Calculations on Ir₆TiTa (P6̄m2, hexagonal) with GGA-PBEsol yield a V/N of 14.4 Å³/atom. Calculations on ScTlRb₂Cl₆ (P4/mmm, tetragonal) with PET-OMAD-S (machine-learned potential) yield a V/N of 31.9 Å³/atom. Calculations on Ni₂CoIr₃La₁₈ (P1̄, triclinic) (under 6 GPa) with r²SCAN yield a V/N of 27.5 Å³/atom. Calculations on MnScO₃ (P2₁/c, monoclinic) with GGA-PBEsol (remark: not the ground state) yield a V/N of 10.2 Å³/atom. With HSE, we obtain for MoCrV₂ (P4/mmm, tetragonal) a V/N of 13.0 Å³/atom. With GGA-PBEsol, we obtain for CdSc2SnO6 (R3) a V/N of 12.3 Å³/atom. With HSEsol, we obtain for Cd₄Pd₂CaSrSi₂ (C2, monoclinic) a V/N of 21.2 Å³/atom. With GGA-PBEsol, we obtain for Ga₂Ca₂O₅ (Ima2, orthorhombic) (under uniaxial strain of +1.2% in the [010] direction) a V/N of 12.1 Å³/atom. Calculations on Cr₂MgSrO₈ (I4̄m2, tetragonal) with LAK yield a V/N of 13.7 Å³/atom. Calculations on Ti4HfSiN2 (P-6m2) with r2SCAN+SOC yield a V/N of 13.5 Å³/atom. With r²SCAN, we obtain for AgTi₂ (I4/mmm, tetragonal) (under uniaxial strain of -1.5% in the [001] direction) a V/N of 17.0 Å³/atom. With GGA-PBEsol, we obtain for PuOs2Sn2 (I4/mmm) a V/N of 20.9 Å³/atom.